DFT results

Calculations on substitutional W on the Ru sublattice at the Σ9 (221)/[1-10] STGB in CsCl-type RuAl (most energetically favourable site, 1 impurity atom per 0.80 nm²) with r2SCAN meta-GGA yield a distance between the tungsten solute and its closest ruthenium neighbor of 2.49 Å, a distance between the tungsten solute and its closest aluminum neighbor of 2.64 Å, a Bader partial charge of the W impurity atom of 0.00 e and an atomic volume of the W solute (Voronoi) of 14.8 Å³.